With r²SCAN, we obtain for Au diffusing by the vacancy mechanism in orthorhombic zirconium disilicide [Cmcm] (on Si's site, paired with a Si vacancy, axes c < a < b) a net atomic charge of Au from Bader analysis, lowest-energy state of -1.05 e, a magnetic moment of Au in the lowest-energy state of 0 μB, a defect-induced volume change upon relaxation, lowest-energy state of -0.9 Å3, a minimum Au-Si distance in the ground state of 2.59 Å and a minimum Au-Zr distance in the ground state of 2.90 Å.

With r²SCAN, we obtain for substitutional Au on the C site (Au<sub>C</sub>) in cubic zirconium(IV) carbide [Fm-3m] an Au Bader charge of -1.09 e, a μ(Au) of 0 μB, a trace of the relaxation volume tensor of 17.7 Å3, a shortest gold-zirconium distance of 2.60 Å and a shortest gold-carbon distance of 3.34 Å.